Calculations on ScIn3AlN5 (R3m) with hybrid DFT (HSE06) yield a V/N of 14.2 Å³/atom.